DFT results

## NbW3O8 (R3m)
r²SCAN+D3(BJ) results
remark: doubtful: the cell and its end members may not have kept one structure
ΔH_mix relative to NbO2 (R3m) and WO2 (R3m): -16.22 meV per atom